Simulation summary

| formula | symmetry | method | result |
|---|---|---|---|
| Sr2AlRhO6 | Fm-3m | r2SCAN | CIE 1976 lightness 39; color coordinate a* 9; CIELAB b* 5; CIELAB chroma C* 11 |
| RbLiRuF6 | P312 | r2SCAN | magnetization 0.16 T |
| BaLaPd4In2 | P-6m2 | r2SCAN | heat of formation -0.76 eV/atom |
| Ba3LaB24 | P4/mmm | r2SCAN | heat of formation -0.54 eV/atom |
| C9H7BrCuN3O2 | P-1 | HSE06 | computed lowest direct bandgap 2.28 eV; computed energy gap including spin-orbit interaction 2.27 eV |
| Zr3TaAl2C2 | P3m1 | r2SCAN | elastic stiffness C11 286 GPa; elastic stiffness C12 63.6 GPa; elastic stiffness C13 91.8 GPa; elastic stiffness C33 253 GPa; elastic stiffness C44 113 GPa; elastic stiffness C14 0.7 GPa |
| V2Mo2Al3 | R-3m | r2SCAN | shear modulus μ 62.3 GPa; elastic modulus 168 GPa; Poisson's ratio 0.35; density ρ 6.15 g cm⁻³; bulk modulus (K) 181 GPa; universal anisotropy 1.9 |
| In2Ti6Si2O(PO4)12 | R-3 | r2SCAN | average atomic basin volume of indium from Bader analysis 11.7 Å^3; average atomic basin volume of titanium from Bader analysis 6.8 Å^3; average atomic basin volume of silicon from Bader analysis 2.7 Å^3; average atomic basin volume of phosphorus from Bader analysis 2.8 Å^3; average atomic basin volume of oxygen from Bader analysis 16.2 Å^3 |
| TlAg6O8(NO3) | Fmm2 | r2SCAN | heat of formation -0.29 eV/atom |
| CdAtBr | P2_1/m | r2SCAN+rVV10 shifted to the HSE06 gap | refractive index n (λ → ∞) 2.25; ion-clamped dielectric constant 5.04; index of refraction n for 589 nm light 2.39; long-wavelength birefringence 0.052; birefringence (λ = 589 nm) 0.104; energy at which direct absorption first reaches 1 per micrometre 2.63 eV |
| RbHSeO4 | P2_12_12_1 | r2SCAN | heat of formation -1.19 eV/atom |
| Sr2MgSbAs | Cmc2_1 | r2SCAN+rVV10 | Mg-site V_zz -0.96 ×10²¹ V/m²; EFG asymmetry parameter η at the Mg site 0.58; magnitude of e²qQ/h at the Mg site 4.61 MHz; highest-frequency Mg NQR line 1.31 MHz; Sb-site V_zz -12.1 ×10²¹ V/m²; EFG asymmetry parameter η at the Sb site 0.72 |